Computed values

Task: estimate the PBE+D4 result for zinc replacing gallium in NaLiGaH2 (space group I4mm) (1 in 5) (remark: doubtful: it includes the strain energy of another functional's geometry).
Answer: substitutional energy 0.2 eV